CH3CH2CH2* on the Ni-terminated δ-Ni2Si(100) surface (axes b < a < c)
functional: rev-vdW-DF2
shortest C-Si distance (adsorbate C, surface Si): 1.98 Å
shortest C-Ni distance (adsorbate C, surface Ni): 2.24 Å
shortest H-Ni distance (adsorbate H, surface Ni): 1.77 Å
intra-adsorbate C–H bond length: 1.16 Å
C-C bond length of the adsorbed species: 1.53 Å

gaseous GeCl3(Me-amd), Me-amd: N,N'-dimethylacetamidinato
functional: PBE0-D3(BJ)
permanent dipole moment: 7.22 D
E(HOMO): -7.09 eV
calculated energy difference between the LUMO and the HOMO: 5.84 eV
E_ZPVE: 357.9 kJ mol⁻¹
molar entropy under standard conditions of pressure, 298 K: 503 J/(mol K)
strongest IR band position (harmonic): 1539 cm-1

Ge (No. 227), ordered alloy with Sn substituting for 1 of 8 Ge atoms, neutral Ge7Sn supercell, space group P-43m, uniaxial tension along [111], all other stress components relaxed
functional: DFT (r2SCAN)
true stress at 15% tensile strain: 12.7 GPa
true stress at 17.5% tensile strain: 12.9 GPa
true stress at 20% tensile strain: 12.6 GPa

adsorbed CH3C(O)N on Cu(111)
functional: rev-vdW-DF2
sum of net atomic Bader charges over the adsorbate: -0.93 e
adsorption-induced work function change at a coverage of one adsorbate per 0.9 nm²: -0.35 eV
maximum harmonic vibrational wavenumber of the adsorbate: 3064 cm-1

tricarbonyl(1,3-cyclohexadiene)ruthenium adsorbed on bare Co(0001), undissociated, 1.19 molecules/nm²
functional: r²SCAN+rVV10
remark: this method missed its lab check
electronic adsorption energy ΔE_ads, exothermic negative: -2.82 eV

gaseous SOF2, name: thionyl fluoride
functional: ωB97X-D3(BJ)
harmonic vibrational frequency of mode 1 of 6 (ascending order): 376 cm-1
harmonic vibrational frequency of mode 2 of 6 (ascending order): 399 cm-1
harmonic vibrational frequency of mode 3 of 6 (ascending order): 539 cm-1
harmonic vibrational frequency of mode 4 of 6 (ascending order): 767 cm-1
harmonic vibrational frequency of mode 5 of 6 (ascending order): 835 cm-1
harmonic vibrational frequency of mode 6 of 6 (ascending order): 1381 cm-1

a-Al2O3 functionalized with OH at 7.2 groups/nm², surface Al atom (bonded to 5 O, and to F of the adsorbate; 2.1 Å below the adsorbate-free surface's top heavy atom) beside intact adsorbed CH2F2, at a coverage of 0.90/nm²
functional: PBEsol ΔSCF on r²SCAN+rVV10 geometries
remark: its lab check passed, but had no case like this; one small patch, and a learned potential made the glass; the surface is metastable, as it has a lower form; its calibration, in a metal, may not carry over
BE(Al 2p3/2) relative to E_vac of the surface prior to adsorption (single-line experimental calibration): 79.81 eV

atomic C adsorbed on Si-terminated CoSi2(111) precovered with 16.1 Si per nm², in-plane cell area 1.12 nm²
functional: r²SCAN+rVV10//rev-vdW-DF2
remark: the same calculation in rev-vdW-DF2 missed its lab check on clean surfaces; the surface itself rearranges
E_form using CH4 gas and H2 gas as references: 3.05 eV
change in E_ads with respect to the pristine surface (positive = less strongly bound): 0.04 eV